Simulation summary

Q: What does rev-vdW-DF2 give for a Ga substitutional on Zn (next to 4 Al, 4 Ta and 4 Zn) in orthorhombic intermetallic Ta₂Zn₃Al₃ [Pmmm, no. 47] (substituted fraction x = 1/12) (remark: doubtful: it includes the strain energy of another functional's geometry)?
A: The energy of substitution is 0.21 eV.

Q: What does r²SCAN give for Fe substituting for Co in TiCo [Pm-3m] (1 in 16)?
A: The DOS within ~0.4 eV of E_F is 0.601 states/eV per atom, the degree of spin polarisation around E_F is 61.99 %, the cell spin magnetic moment is 13.16 Bohr magnetons and the maximum local spin moment is 1.442 Bohr magnetons.

Task: estimate the GGA-PBEsol result for hexagonal intermetallic NbIrCo [P6₃/mmc, no. 194].
Answer: E_form -0.44 eV per atom

Q: What does PET-OMAD-S (machine-learned potential) give for a neutral Ga-on-As antisite in monoclinic Ga₄N₂PAs [Pm, no. 6] (32-atom supercell, elemental reference states)?
A: The formation energy is 0.83 eV.

Task: estimate the GGA-PBEsol result for the (100) surface of tetragonal intermetallic Sc₂Ni₂In [P4/mbm, no. 127] (film 3.5 angstroms in thickness).
Answer: workfunction 3.20 eV

Task: estimate the GGA-PBEsol result for trigonal intermetallic HfZr₃Al₂ [P3̄m1, no. 164].
Answer: bulk elastic modulus 112 GPa

Measurements on NiTi (CsCl type, Pm-3m) find a formation enthalpy of -15.9 kcal/mol, or -0.345 eV/atom (298 K).
Task: estimate the SCAN result for NiTi [P31m] (remark: doubtful: it includes the strain energy of another functional's geometry).
Answer: E_form -0.44 eV per atom

Q: What does PET-OMAD-S (machine-learned potential) give for rhombohedral intermetallic Pt₆Zn₈Al [R3̄, no. 148]?
A: The min. optical phonon freq. at Γ (imag. as negative) is 34.34 cm⁻¹.

Task: estimate the GGA-PBEsol result for trigonal intermetallic Ag₅In₃ [P3m1, no. 156].
Answer: DOS within ~0.4 eV of E_F 0.326 states/eV per atom

Q: What does HSE06+D3 give for an ultrathin sheet of trigonal GaTeSiAs [P3m1, no. 156] (1 monolayer) (remark: doubtful)?
A: The computed E_gap is 1.96 eV.

Q: What does GGA-PBEsol give for tetragonal CdHg₄S₂Se₃ [I4̄m2, no. 119] (remark: doubtful: it relaxed to a cell whose proportions differ from the given one's by over 8%)?
A: The V/N is 27.4 Å³/atom.

Task: estimate the GGA-PBEsol result for MnFePd3Ni3 [Pmmm].
Answer: DOS within ~0.4 eV of E_F 0.768 states/eV per atom, degree of spin polarisation around E_F -27.99 % and maximum local spin moment 3.648 Bohr magnetons